Computed values

With PET-OMAD-S (machine-learned potential), we obtain for Al2Ga2PAs3 (F-43m) an empirically predicted hardness H_V of 5.670 GPa, a longitudinal sound speed in the polycrystalline material of 5.309 km/s, an isotropic aggregate V_S of 2.987 km/s and a Debye temperature from elastic constants of 352.3 K.
With PBEsol, we obtain for GaSb an empirically predicted hardness H_V of 4.649 GPa, a longitudinal sound speed in the polycrystalline material of 4.103 km/s, an isotropic aggregate V_S of 2.350 km/s and a Debye temperature from elastic constants of 254.4 K. In experiments on it, the microindentation hardness is 4.48 GPa, the longitudinal speed of sound is 4.26 km/s (298 K), the transverse speed of sound is 2.52 km/s and the Debye temperature is 266 K (referred to 0 K).
With GFN1-xTB (tight binding), we obtain for Ge an empirically predicted hardness H_V of 4.922 GPa, a longitudinal sound speed in the polycrystalline material of 4.776 km/s, an isotropic aggregate V_S of 2.567 km/s and a Debye temperature from elastic constants of 294.3 K. As measured, it has a microindentation hardness of 7.644 GPa, a longitudinal speed of sound of 5400 m/s (low frequency), a transverse speed of sound of 3.1 km/s (293 K) and a Debye temperature of 378 K (diamond).